Computed values

Formula	System	Method	Remark	N 1s binding energy (referenced to the Fermi level, calibrated to one measured line) [eV]
ruthenium (0001) bearing a complete H adlayer in the fcc positions	N atom (bonded to 2 C and Si) of intact adsorbed SiH3(NEt2), adsorption density 0.99 nm⁻²	RPBE ΔSCF on r²SCAN+rVV10 geometries	its lab check passed, but had no case like this	398.19